DFT results

Task: estimate the DD-r2SCAN result for Si on the In site in CuAu-I ordered InGaAs2 (P-4m2, no. 115) (an ordered alloy, in its lowest form at each charge) (remark: not checked against measurements).
Answer: relaxation volume (charge +1, Fermi level at the valence band top) -13.1 Å³, relaxation volume (charge +1, Fermi level at the conduction band bottom) 2.8 Å³, slope of the formation energy with tensile biaxial strain in the (001) plane (charge +1, Fermi level at the valence band top) 3 meV/% and slope of the formation energy with tensile strain under uniaxial stress along [100] of the tetragonal cell (charge +1, Fermi level at the valence band top) 1 meV/%

Q: What does r2SCAN+rVV10 give for lanthanum-doped Hf0.5Zr0.5O2 in the polar Pca2_1 phase, La on 6.25% of cation sites with compensating V_O on 1.56% of O sites (clamped to the polar phase's (111) plane at +1% biaxial strain, in its own lowest orientation, one quasi-random Hf15Zr15La2O63 cell)?
A: The volume per cation site is 34.56 Å³ and the mean in-plane stress (positive if tensile) is 3.5 GPa.

Task: estimate the r2SCAN meta-GGA result for the F-S pair (F on Cu's site and S on Cu's site) in Cu (Fm-3m) (108-site supercell, 3.74 Å apart, on lattice sites 4.37 Å apart, sharing 2 host neighbours) (remark: this method missed its lab check on indium's pairs in Cu and Ag).
Answer: binding energy (positive if they attract) 0.014 eV

Q: What does r2SCAN+rVV10 give for SiH2Cl2 adsorbed on bare Ru(0001) (coverage 0.99 per nm², reacted: split into SiCl2 (on Ru) and 2 × H (on Ru), 2 Si-H bonds opened)?
A: The net Bader charge on the adsorbate's original atoms is -0.28 e and the work function change on adsorption is 0.06 eV.

Q: What does rev-vdW-DF2//r2SCAN+rVV10 give for the reaction N-Hf(NH2)2(NEtMe)* + NH3 → N-Hf(NH2)3* + HNEtMe (co-reactant's ligand exchange; following N-H* + Hf(NEtMe)4 → N-Hf(NEtMe)3* + HNEtMe and then N-Hf(NEtMe)3* + NH3 → N-Hf(NH2)(NEtMe)2* + HNEtMe and then N-Hf(NH2)(NEtMe)2* + NH3 → N-Hf(NH2)2(NEtMe)* + HNEtMe; the grafted Hf is bonded to one NH and one NH2 of the surface) on β-Si3N4(0001) with 6.0 NH2 and 6.0 NH per nm² (1.50 nm² cell) (remark: not checked against measurements)?
A: The adsorption energy before reaction (negative if bound) is -0.53 eV, the reaction energy (from the separated reactants to the separated products) is 0.19 eV, the reaction energy (from the separated reactants to the separated products, at the best site found) is 0.17 eV, the reaction energy (from the separated reactants to the adsorbed products, before desorption) is -0.08 eV and the desorption energy of the gaseous product is 0.27 eV.

Q: What does r2SCAN+rVV10 give for 1-dimethylamino-2-propanol adsorbed on hydroxylated α-Al2O3(0001), with 15.3 bridging OH per nm² (coverage 0.73 per nm², intact)?
A: The deformation energy of the surface is 0.12 eV, the deformation energy of the adsorbate is 0.22 eV, the interaction energy of the deformed adsorbate and surface is -1.38 eV and the nonlocal dispersion term of the adsorption energy is -0.39 eV.

Q: What does r2SCAN + a Boltzmann size-effect model give for C54 titanium disilicide ((111) top surface, current along [1-10], single crystal with fully diffuse surfaces, with a the shortest axis and c the longest) (remark: not checked against measurements; its bulk resistivity comes from a calculation that missed its lab check)?
A: The square-wire resistivity at 295 K (5 nm wide) is 31.1 μΩ cm, the square-wire resistivity at 295 K (10 nm wide) is 21.0 μΩ cm and the square-wire resistivity at 295 K (20 nm wide) is 15.8 μΩ cm.

Task: estimate the r2SCAN+rVV10 result for Ti adatom on free-standing 1H-WS2 monolayer with a WS_6 vacancy, one W removed with all six nearest S (remark: not checked against measurements; the empty opening is metastable; leaving the opening costs more).
Answer: barrier to pass through the sheet from where it lands 0.15 eV